DFT results

compound  space group  case  method  remark  result
ordered Ba₀.₇₅Sr₀.₂₅MoO₄  P4̄  temperature: 300  Boltzmann equation in r²SCAN+U  -  mean lattice thermal conductivity at 300 K by the Boltzmann equation in r2SCAN+U 2.03 W/(m K); lattice thermal conductivity in its worst direction at 300 K by the Boltzmann equation in r2SCAN+U 1.71 W/(m K); ratio of the best direction's lattice thermal conductivity to the worst's at 300 K by the Boltzmann equation in r2SCAN+U 1.29; mean width of the phonons, as a share of their frequency, at 300 K by the Boltzmann equation in r2SCAN+U 2.60 %; share of the lattice thermal conductivity that is tunnelling between modes at 300 K by the Boltzmann equation in r2SCAN+U 18.00 %
LaMoO₃  Pnma  temperature: 300  Boltzmann equation in r²SCAN+U  without scattering by spins  mean lattice thermal conductivity at 300 K by the Boltzmann equation in r2SCAN+U 5.23 W/(m K); lattice thermal conductivity in its worst direction at 300 K by the Boltzmann equation in r2SCAN+U 5.01 W/(m K); ratio of the best direction's lattice thermal conductivity to the worst's at 300 K by the Boltzmann equation in r2SCAN+U 1.08
NaGaW2O8  C2/c  temperature: 300  Boltzmann equation in r²SCAN+U  -  mean lattice thermal conductivity at 300 K by the Boltzmann equation in r2SCAN+U 4.52 W/(m K); lattice thermal conductivity in its worst direction at 300 K by the Boltzmann equation in r2SCAN+U 2.50 W/(m K); ratio of the best direction's lattice thermal conductivity to the worst's at 300 K by the Boltzmann equation in r2SCAN+U 2.96; mean width of the phonons, as a share of their frequency, at 300 K by the Boltzmann equation in r2SCAN+U 1.94 %; share of the lattice thermal conductivity that is tunnelling between modes at 300 K by the Boltzmann equation in r2SCAN+U 10.18 %
PbCuAsO₄  P2/c  temperature: 300  Boltzmann equation in r²SCAN+U+rVV10  -  mean lattice thermal conductivity at 300 K by the Boltzmann equation in r2SCAN+U 1.87 W/(m K); lattice thermal conductivity in its worst direction at 300 K by the Boltzmann equation in r2SCAN+U 1.54 W/(m K); ratio of the best direction's lattice thermal conductivity to the worst's at 300 K by the Boltzmann equation in r2SCAN+U 1.53; mean width of the phonons, as a share of their frequency, at 300 K by the Boltzmann equation in r2SCAN+U 3.27 %; share of the lattice thermal conductivity that is tunnelling between modes at 300 K by the Boltzmann equation in r2SCAN+U 10.95 %
Sr₄Cu₂O₇  C2/m  temperature: 300  Boltzmann equation in r²SCAN+U  -  mean lattice thermal conductivity at 300 K by the Boltzmann equation in r2SCAN+U 3.14 W/(m K); lattice thermal conductivity in its worst direction at 300 K by the Boltzmann equation in r2SCAN+U 2.05 W/(m K); ratio of the best direction's lattice thermal conductivity to the worst's at 300 K by the Boltzmann equation in r2SCAN+U 1.86; mean width of the phonons, as a share of their frequency, at 300 K by the Boltzmann equation in r2SCAN+U 3.08 %; share of the lattice thermal conductivity that is tunnelling between modes at 300 K by the Boltzmann equation in r2SCAN+U 9.45 %
MgVO₃  P1̄  temperature: 300, grain: 50  Boltzmann equation in r²SCAN+U  without scattering by spins  mean lattice thermal conductivity at 300 K by the Boltzmann equation in r2SCAN+U 11.40 W/(m K); lattice thermal conductivity in its worst direction at 300 K by the Boltzmann equation in r2SCAN+U 10.68 W/(m K); ratio of the best direction's lattice thermal conductivity to the worst's at 300 K by the Boltzmann equation in r2SCAN+U 1.20; mean lattice thermal conductivity in r2SCAN+U at 300 K in grains of 50 nm 6.4 W/(m K)
Mg3WO6  R-3  temperature: 300, grain: 20  Boltzmann equation in r²SCAN+U  -  mean lattice thermal conductivity at 300 K by the Boltzmann equation in r2SCAN+U 3.67 W/(m K); lattice thermal conductivity in its worst direction at 300 K by the Boltzmann equation in r2SCAN+U 3.40 W/(m K); ratio of the best direction's lattice thermal conductivity to the worst's at 300 K by the Boltzmann equation in r2SCAN+U 1.12; mean width of the phonons, as a share of their frequency, at 300 K by the Boltzmann equation in r2SCAN+U 3.73 %; share of the lattice thermal conductivity that is tunnelling between modes at 300 K by the Boltzmann equation in r2SCAN+U 21.58 %; mean lattice thermal conductivity in r2SCAN+U at 300 K in grains of 20 nm 2.13 W/(m K)
NiTiTeO₆  P4₂nm  temperature: 300  Boltzmann equation in r²SCAN+U  without scattering by spins  mean lattice thermal conductivity at 300 K by the Boltzmann equation in r2SCAN+U 15.89 W/(m K); lattice thermal conductivity in r2SCAN+U at 300 K in the worst direction 15.57 W/(m K); ratio of the lattice thermal conductivity in r2SCAN+U at 300 K in the best direction to that in the worst 1.03
ScVO3  Ibca  temperature: 300  Boltzmann equation in r²SCAN+U  without scattering by spins  mean lattice thermal conductivity at 300 K by the Boltzmann equation in r2SCAN+U 16.12 W/(m K); lattice thermal conductivity in its worst direction at 300 K by the Boltzmann equation in r2SCAN+U 14.95 W/(m K); ratio of the best direction's lattice thermal conductivity to the worst's at 300 K by the Boltzmann equation in r2SCAN+U 1.12
Cr₄SnS₈  F4̄3m  temperature: 300  Boltzmann equation in r²SCAN+U  without scattering by electrons or spins  mean lattice thermal conductivity at 300 K by the Boltzmann equation in r2SCAN+U 13.89 W/(m K); lattice thermal conductivity in its worst direction at 300 K by the Boltzmann equation in r2SCAN+U 13.89 W/(m K); ratio of the best direction's lattice thermal conductivity to the worst's at 300 K by the Boltzmann equation in r2SCAN+U 1.00